Calculated properties

orthorhombic ordered W0.75Mo0.25O3 (No. 38) (ε_[010] = -1.2%, uniaxial) was studied in r²SCAN, where its E_strain equals 1.511 meV/atom and its uniaxial stress (+ tensile, − compressive) equals -2.723 GPa.